First-principles data

formula & space group & case & functional & E$_{strain}$ [meV atom⁻¹] & average in-plane stress (tensile positive) [GPa] \\
\hline
CuRhCs$_4$C$_4$ & P-3m1 & +3% biaxial strain parallel to (11-20) & vdW-DF & 17.78 & 2.922 \\